First-principles data

## c-Si, point defect Tl_Si, 1×10²⁰ cm⁻³ of defects in the -1 charge state, neglecting phonon-carrier scattering
HSE06 (partly with r²SCAN force constants) + T-matrix and Boltzmann transport results
remark: the same calculation in r2SCAN missed its lab check on dopants that give free carriers
lattice contribution to the thermal conductivity at 200 K: 78.1 W m⁻¹ K⁻¹
lattice contribution to the thermal conductivity at 400 K: 50.5 W m⁻¹ K⁻¹
lattice contribution to the thermal conductivity at 600 K: 37.8 W m⁻¹ K⁻¹

## pre-reaction complex of the gas-phase ligand exchange MoCl4 + SiH3N(CH3)2 → Mo(N(CH3)2)Cl3 + SiH3Cl, in the S = 1 spin state
r²SCAN-D4//ωB97X-D3(BJ) results
remark: not checked against measurements
enthalpy relative to the separated reactants at 298 K: -74.7 kJ/mol

## layered hexagonal (held flat) Al0.83Sc0.17N with La on 8.33% of the cation sites, stress-free, one quasi-random Al36Sc8La4N48 cell
LDA results
remark: not checked against measurements
energy relative to the wurtzite-type (B4) structure: 160.5 meV per formula unit

## aqueous-phase reaction in which HO2⁻ oxidizes the Ge-Ge bond of the germanium model cluster GeH2(GeH3)-GeH3, oxidation by a one-step mechanism, 1 mol dm⁻³ etchant, 3 explicit water molecules added
ωB97M-V/C-PCM//B3LYP-D4 results
remark: this method missed its lab check; probably too high, as this functional overestimates saddles with a long O-O bond; ωB97M-V's barriers for Ge and SiGe are far above those from measured etch rates
largest free energy barrier at 25 °C measured from the reactants or any preceding minimum: 113.5 kJ/mol
base-10 logarithm of the per-bond Eyring rate in s⁻¹ at 25 °C and an etchant concentration of 1 mol L⁻¹: -7.1